Calculated properties

With the Bethe-Salpeter equation (on r2SCAN's bands, from G0W0's gap), we obtain for SbB3O6 (space group C2) (gap: G0W0) a computed optical gap (first bright exciton, based on the G₀W₀ band gap) of 6.05 eV.
With r²SCAN, we obtain for Hf4Ni4Ga2SbAs (space group Pm) a modulus of elasticity in shear of 71 GPa and a tensile modulus of 185 GPa.
With the bands' velocities (r2SCAN, with PBEsol's spin-orbit correction), we obtain for La3Bi2Te3 (space group I4/mmm) a Drude plasma energy at the r2SCAN level, with any correction for the spin-orbit interaction of 3.83 eV.
With r²SCAN, we obtain for Li2NiPt3 (space group P-62m) a mass density of 13.42 g cm⁻³, an energy above the convex hull of competing phases of 92 meV atom⁻¹, an atomization energy per atom of 4.54 eV per atom and a total density of states (TDOS) at E_F of 0.47 per eV per atom.
Calculations on C10H17 (space group P-1) with DD-r2SCANH yield a computed bandgap of 5.29 eV.
Calculations on TiNbS4 (space group P63/mmc) with r2SCAN+rVV10 yield a net magnetization of 0.00 μB/atom.
With r²SCAN, we obtain for Y2AlTeSeBr3Cl2 (space group C2) a bulk modulus of 13 GPa.
Calculations on ordered Sc0.125Al0.875N (space group Pm) with r²SCAN yield a hydrostatic piezoelectric coefficient d_h of 0.4 pC/N, a maximum shear-mode piezoelectric charge coefficient of 4.7 pC/N, a maximum thickness-shear mode (TSM) coupling k² of 3.5 % and a clamped piezoelectric film sensing FoM of 8.6 GV/m.